Crystal & Case & Method & Remark & +1/0 trap level above the silicon valence band edge [eV] & 0/-1 trap level above the silicon valence band edge [eV] \\
\hline
O vacancy with added H near the SiO$_2$/Si(001) interface & 0.5 Å into the amorphous SiO2 from interface 1 & TASK & one site in one model; the same calculation in HSE06 missed its lab check & 0.78 & 0.62 \\